Simulation summary

Task: estimate the SevenNet-0 (machine-learned potential) result for ordered BaCuCrTe0.5S2.5 in No. 6.
Answer: heat of formation -0.96 eV/atom

Q: What does GGA-PBEsol give for sulfur substituting for oxygen (S_O) (5-fold site) in Fr2O4TaTl in No. 44 (S doping level: 25%)?
A: The calculated largest eigenvalue gap in the neighborhood of the Fermi level is 3.101 eV and the calculated electronic gap between occupied and empty levels is 3.101 eV.

Task: estimate the r2SCAN+D3(BJ)-ATM result for platinum substituting for indium (Pt_In) in thortveitite-type indium disilicate (sublattice concentration 1/6).
Answer: net μ_spin per cell 1 Bohr magnetons and max. atomic spin moment m_s 0.602 Bohr magnetons

Q: What does SCAN+rVV10 give for Ag3BiCsRb2Sb in No. 160?
A: The electron band mass is 0.30 m0.

Q: What does GGA-PBEsol give for the (101) CoPSrZn surface in No. 129 (d_slab = 7.0 Å)?
A: The electronic density of states near the Fermi level (within about 0.2 eV) is 0.549 states/eV per atom and the max. atomic spin moment m_s is 0.000 Bohr magnetons.

Task: estimate the LDA result for the (001) orthorhombic perovskite zinc metagermanate surface (d_slab = 5.0 Å) (remark: doubtful: it includes the strain energy of another functional's geometry).
Answer: surface energy γ 1.63 J/m²

Task: estimate the r²SCAN result for the (100) AgGaSc surface in No. 71 (d_slab = 4.5 Å).
Answer: surface energy γ 1.29 J/m²

Task: estimate the OFR2 result for NiAs-type aluminum arsenide.
Answer: calculated band gap E_g 0.00 eV
In experiments on AlAs (zincblende, F-43m), the band gap is 2.13 eV (300 K, indirect).